Computed values

## α-cristobalite SiO2(101) surface with 4.9 single silanol groups per nm², surface O atom (bonded to Si, and to Hf of the adsorbate; 0.4 Å below the adsorbate-free surface's top heavy atom) beside the adsorbed product of the step O-H* + Hf(OEt)4 → O-Hf(OEt)3* + EtOH, coverage 0.61 per nm²
HSE06 ΔSCF on r2SCAN+rVV10 geometries results
remark: its lab check passed, but had no case like this; the product may have lower forms
EB(O 1s) (adsorbate-free surface E_vac = 0, calibrated to one experimental line): 536.56 eV
EB(O 1s) − EB(substrate O 1s): -1.40 eV